First-principles data

## wurtzite GaN (P63mc), As on N's site next to a vacancy of Ga, charge -2, spin 1/2, about Cs symmetry, nucleus: Ga with 3 N at 1.94 to 1.97 Å and 1 As at 2.37 Å, 2.37 Å from the atom with the most spin
HSE06 hybrid DFT results
remark: the isotropic part lacks core polarization
principal value of A(⁶⁹Ga) closest to zero: 62.8 MHz
intermediate-magnitude principal value of the ⁶⁹Ga hyperfine tensor: 63.6 MHz
gallium-69 hyperfine parameter along the principal axis of strongest coupling: 94.7 MHz